Calculations on the surface reaction Ir(CO)3_ads → Ir(CO)2_ads + CO_ads over Ir(100) with harmonic transition-state theory on r2SCAN+rVV10//rev-vdW-DF2 (remark: the same calculation in rev-vdW-DF2 missed its lab check on barriers) yield a base-10 logarithm of the forward reaction rate constant in s⁻¹ at 200 °C of 11.9, a base-10 logarithm of the forward reaction rate constant in s⁻¹ at 300 °C of 12.2, a base-10 logarithm of the forward reaction rate constant in s⁻¹ at 400 °C of 12.4 and a log10 of the reverse rate coefficient in s⁻¹ per surface site at 300 °C, for unit coverages of the reacting species of 8.7.